Simulation summary

Crystal; Symmetry; Case; Theory; Remark; Result
POBr; P212121; -; r2SCAN+rVV10; -; "elastic shear modulus 8 GPa; Young's modulus 19 GPa"
cubic vanadium(II) fluoride; Pa3̄, #205; temperature: 300; Boltzmann equation in PET-OMat, on a structure that the potential relaxed and DFT didn't; without scattering by spins; "average κL at 300 K (MLIP, BTE) 13.29 W m-1 K-1; κL along the highest-κL direction (BTE, MLIP, 300 K) 13.29 W m-1 K-1; smallest eigenvalue of κ_lat (ML potential, phonon BTE, T = 300 K) 13.29 W m-1 K-1; MLIP-based Boltzmann-transport lattice thermal conductivity anisotropy (highest/lowest direction) at 300 K 1.00; average lattice thermal conductivity without isotope scattering at 300 K from the Boltzmann transport equation with a machine-learned interatomic potential 13.29 W m-1 K-1; BTE-calculated a-axis lattice thermal conductivity κL at T = 300 K using a machine learning potential (MLP) 13.29 W m-1 K-1"
monoclinic CoCaSrN₂; C2/m, #12; -; DFT (r2SCAN); -; "thermal-conductivity-weighted median phonon mean free path at 300 K from r2SCAN BTE calculations 33.6 nm; 4-phonon to total scattering rate ratio for heat-carrying modes (phonon BTE, r2SCAN, 300 K) 5.3 %"
monoclinic MoTaCuO₆; C2, #5; no spin; DFT (r2SCAN); -; "volumetric mass density 6.82 g/cm3; E_coh per atom 5.97 eV/atom"